DFT results

Crystal  Symmetry  Functional  Bulk elastic modulus [GPa]
ZrV2C  Cmmm  r²SCAN+rVV10  160
ordered Hf0.0625Ti0.9375N  Im-3m, No. 229  r²SCAN  291
SnGa3Co4  R-3m, No. 166  r²SCAN  165
Al11InMg17  Cm, No. 8  r²SCAN  53
Mn2Co4GaGe  R-3m  r²SCAN  203
Be12Fe  I4/mmm, No. 139  r²SCAN  120
Ba2Cr2Ti4O13  C2/m  r²SCAN+U  142
Bi3SeBr7  P3m1, No. 156  r²SCAN+rVV10  16
Zn5V4  I4/mmm, No. 139  r²SCAN  113
Nb2Ti3Ge3  P6_3/mcm, No. 193  r²SCAN  149
Ga7AuCu8O16  P1, No. 1  r²SCAN  80
CrZn7Cd24O32  Cm, No. 8  r²SCAN  112
Bi2TlAu2  C2/m, No. 12  r²SCAN  48
W3Sn4NiCu24S32  I-42m, No. 121  r²SCAN  80
β1-InMg3  -  r²SCAN  45
MgAl2GeN4  Pmn21  r²SCAN+rVV10  189
Zr3Ti2Ga3  P63/mcm  r²SCAN+rVV10  120
SnNb  P6_3/mmc, No. 194  r²SCAN  112
VTaO4  I4_1md, No. 109  r²SCAN  232
Ag5Pt  P-3m1, No. 164  r²SCAN  126
AlCuPt3  Cmcm, No. 63  r²SCAN  226
Cs6OCl4  R-3c, No. 167  r²SCAN+rVV10  16
Y2Ge5  Pmmn, No. 59  r²SCAN  80
RhMg2Ge2  C2/m, No. 12  r²SCAN  89